Computed values

According to RPBE, Zn segregated at the Σ3 (111)[1-10] symmetric tilt grain boundary in fcc Rh (areal solute density 1/0.75 nm⁻²) (remark: only its sign in r2SCAN was checked against measurements) has a change in ideal work of separation per segregant atom, Rice-Wang thermodynamic model, segregant at its most favourable site on either fracture surface (negative if embrittling) of -0.43 eV.
At the RPBE level, Ga solute at the (10-12)[1-210] symmetrical tilt grain boundary in hcp Ru (areal solute density 1/0.69 nm⁻²) (remark: only its sign in r2SCAN was checked against measurements) shows a change in ideal work of separation per segregant atom, Rice-Wang thermodynamic model, segregant remaining at its as-fractured site (negative if embrittling) of -0.58 eV.